{"compound": "chalcopyrite CdSiAs2", "system": "on the r2SCAN structure", "expt.": "band gap = 1.55 eV (chalcopyrite, at Γ)", "method": "QSGW with the vertex", "calculated band gap [eV]": 1.56}